Calculated properties

monoclinic ordered ScAl0.25Ga0.75 (Cm), at 20 GPa by DFT (LDA) → average DOS within approximately ±0.2 eV of the Fermi level 1.065 states/eV per atom